First-principles data

## Rb4BaU3O12 (No. 229)
r2SCAN results
electron occupation of the 4p subshell per rubidium atom: 5.9
band center ε_4p − E_VBM of occupied Rb states: -9.33 eV
electron occupation of the 5p subshell per barium atom: 5.9
band center ε_5p − E_VBM of occupied Ba states: -10.33 eV
electron occupation of the 6d subshell per uranium atom: 1.8
band center ε_6d − E_VBM of occupied U states: -3.02 eV